Computed values

ZrSiO₄ in I4₁/amd, complex of a vacant O site and H in an interstitial position (Va_O–Hᵢ), charge -3, C1 symmetry by HSE06 at r2SCAN's lattice → H–Si bond length at the defect 1.784 Å